First-principles data

formula & space group & case & method & remark & ω_max(Γ) [cm⁻¹] \\
\hline
AuBa₂O₂Br & R3̄m, rhombohedral & - & DFT (PBEsol) & without LO-TO splitting & 589 \\
Sb4Se4TeS & P2/m & -0.5% biaxial strain in the (001) plane & rVV10 & without LO-TO splitting & 192 \\
Pd₄CdSc & F4̄3m, cubic & - & r2SCAN meta-GGA & without LO-TO splitting & 316 \\
WY₆O₁₂ & R3̄, rhombohedral & +3% biaxial strain in the (11-20) plane & DFT (PBEsol) & without LO-TO splitting & 758 \\